First-principles data

* Nb2VAu9 [P-3m1, No. 164]: PET-OMat-S (machine-learned potential) (remark: doubtful: the cell and its end members may not have kept one structure) alloy formation enthalpy from the Pm-3m parent compounds VAu3 and NbAu3 5.542 meV per atom
* NbV2Au9 [P-3m1, No. 164]: hybrid DFT (HSE06) (remark: doubtful: the cell and its end members may not have kept one structure) alloy formation enthalpy from the Pm-3m parent compounds VAu3 and NbAu3 -41.12 meV per atom